{"formula": "a-InGaZnO4 (low density, 5.53 g/cc)", "case": "H atom (neighbours In at 1.81 Å (which has 4 O), Zn at 1.88 Å (3 O); nearest O at 2.62 and 2.70 Å) at an O vacancy holding two H (charge 0; as two H on metals; the missing O was bonded to 2 In and 2 Zn; nearest metals In at 2.0 Å, Zn at 2.2 Å, In at 2.3 Å, Zn at 2.5 Å and Zn at 3.5 Å)", "xc": "HSE06 on r2SCAN geometries", "remark": "such values missed their lab check, which had only other elements; a learned potential made the glass", "quadrupole coupling C_Q of ²H [MHz]": 0.054, "field-gradient asymmetry η": 0.20}